Calculated properties

formula, symmetry, case, theory, remark, result
Ag5 Pd4, C2/m, "substitutional In impurity at the Pd site (In(Pd)) (next to 8 Ag and 4 Pd), sublattice concentration 1/16", HSE, -, mean density of states in a window of roughly ±0.4 eV centred on EF 0.228 states/eV per atom
Hf2 N4 V1 Zr1, R3m, -, r²SCAN, -, mean density of states in a window of roughly ±0.4 eV centred on EF 0.475 states/eV per atom
Cu3Au-type Ni3In, -, -, HSE, -, mean density of states in a window of roughly ±0.4 eV centred on EF 0.311 states/eV per atom; spin polarization near the Fermi level -12.79 %; largest on-site spin moment 0.577 μ_B
TaNbNi, Fddd, -, r2SCAN+SOC, -, mean density of states in a window of roughly ±0.4 eV centred on EF 0.985 states/eV per atom
Al1 Fe2 Ga1, Pm-3m, "neutral Al vacancy defect (Vac(Al)) (site 2 of 2), supercell of 32 atoms", rMS-RPBEl, doubtful, mean density of states in a window of roughly ±0.4 eV centred on EF 0.698 states/eV per atom; spin polarization near the Fermi level -35.55 %; total spin moment per cell 12.17 μ_B; largest on-site spin moment 2.377 μ_B
Ir2 Nb3 Ti3, R32, -, r²SCAN, -, mean density of states in a window of roughly ±0.4 eV centred on EF 0.803 states/eV per atom
Mg1 Ni4 Sc1, F-43m, "neutral Sc on the Mg site (Sc(Mg)), supercell of 24 atoms", MS1, -, mean density of states in a window of roughly ±0.4 eV centred on EF 0.749 states/eV per atom
Nb2 O6 Sr1 Ta2, P4/mmm, "neutral O vacancy defect (Vac(O)) (3-fold site), supercell of 33 atoms", r2SCAN+rVV10, -, mean density of states in a window of roughly ±0.4 eV centred on EF 0.245 states/eV per atom